r²SCAN gives orthorhombic InLa₃Se₆ [P2₁2₁2] a calculated band gap Eg of 1.12 eV.